DFT results

[r2SCAN+D4] Si₂Se (Cmcm): interlayer sliding barrier = 4.36 meV/Å^2, sliding energy barrier (higher value if there are two interlayer gaps) = 4.36 meV/Å^2
[r2SCAN+D4] SmTe3 (Cmcm): interlayer sliding barrier = 3.24 meV/Å^2, sliding energy barrier (higher value if there are two interlayer gaps) = 3.24 meV/Å^2
[r2SCAN+rVV10] manganese phosphorus triselenide (MnPSe₃) (R3̄): interlayer sliding barrier = 1.45 meV/Å^2, sliding energy barrier (higher value if there are two interlayer gaps) = 1.45 meV/Å^2
[r2SCAN+rVV10] La2CoC (Immm): interlayer sliding barrier = 6.73 meV/Å^2, sliding energy barrier (higher value if there are two interlayer gaps) = 6.73 meV/Å^2
[r2SCAN+rVV10] Sr2NiGa (R3m): interlayer sliding barrier = 0.86 meV/Å^2, sliding energy barrier (higher value if there are two interlayer gaps) = 0.86 meV/Å^2
[vdW-DF-cx] Sr₂ZrN₂ (P3̄m1): interlayer sliding barrier = 0.15 meV/Å^2, sliding energy barrier (higher value if there are two interlayer gaps) = 0.15 meV/Å^2
[r2SCAN+rVV10] CoNbTe5 (Cmcm): interlayer sliding barrier = 4.80 meV/Å^2, sliding energy barrier (higher value if there are two interlayer gaps) = 4.80 meV/Å^2
[r2SCAN+U+rVV10] CoMnO₄ (Pmc2₁): interlayer sliding barrier = 1.79 meV/Å^2
[r2SCAN+rVV10] Nb3WSe8 (Cm): interlayer sliding barrier = 1.69 meV/Å^2, sliding energy barrier (higher value if there are two interlayer gaps) = 1.69 meV/Å^2
[optB86b-vdW] SnGe₂Sb₃ (C2/m): interlayer sliding barrier = 7.48 meV/Å^2, sliding energy barrier (higher value if there are two interlayer gaps) = 7.48 meV/Å^2
[r2SCAN+rVV10] Y₂OBr₂ (P3̄m1): interlayer sliding barrier = 0.98 meV/Å^2, sliding energy barrier (higher value if there are two interlayer gaps) = 0.98 meV/Å^2
[r2SCAN+D4] silicon monotelluride (SiTe) (Pnma): interlayer sliding barrier = 6.68 meV/Å^2, sliding energy barrier (higher value if there are two interlayer gaps) = 6.68 meV/Å^2
[r2SCAN+rVV10] CoHF3 (P21/c): interlayer sliding barrier = 143.35 meV/Å^2, sliding energy barrier (higher value if there are two interlayer gaps) = 143.35 meV/Å^2
[r2SCAN+rVV10] Y₆CN₂ (C2/m): interlayer sliding barrier = 3.63 meV/Å^2, sliding energy barrier (higher value if there are two interlayer gaps) = 3.63 meV/Å^2
[r2SCAN+D4] Ta₂NbS₆ (P3̄1m): interlayer sliding barrier = 2.04 meV/Å^2, sliding energy barrier (higher value if there are two interlayer gaps) = 2.04 meV/Å^2
[r2SCAN+rVV10] Ba₄Cu (Cmce): interlayer sliding barrier = 7.86 meV/Å^2, sliding energy barrier (higher value if there are two interlayer gaps) = 7.86 meV/Å^2